Ga2AlPAs2 [#156] (+1.5% (0001) biaxial strain) was studied in r²SCAN, where its strain component in the direction normal to (0001) equals -0.669 %.
Within r²SCAN, Rh3CuAl4 [P4/mmm] (remark: without LO-TO splitting) is found to have a highest Γ-point phonon frequency of 403 cm⁻¹.
Hg3As2I2 [C2/m] (at 2 GPa) was studied in rVV10 (remark: without LO-TO splitting), where its highest Γ-point phonon frequency equals 210 cm⁻¹.
BaCuGa [#187] was studied in r²SCAN, where its mass density equals 5.602 g cm⁻³, its average nearest-neighbor distance equals 2.851 angstrom, its cell parameter a equals 4.381 angstrom, its unit-cell edge length c equals 4.826 angstrom and its average distance from the Cu site to its 3 nearest neighbors equals 2.529 angstrom.
Hf2Si [I4/mcm] (-1.2% biaxial strain in the (001) plane) was studied in BEEF-vdW, where its lowest ω_opt(Γ) (< 0 if imaginary) equals 110.7 cm⁻¹.
Within optB88-vdW, Pb4CdS3Se2 [I4mm] (remark: doubtful: the gap is so narrow that the bands may be inverted) is found to have a conduction-band effective mass of 0.19 m₀.
Y3ScAg6 [#38] was studied in AM05 (remark: doubtful: it includes the strain energy of another functional's geometry), where its ΔHf equals -0.28 eV per atom.
Within r²SCAN, SrEuCu2As2 [P-3m1] is found to have a volume of 21.7 Å³/atom.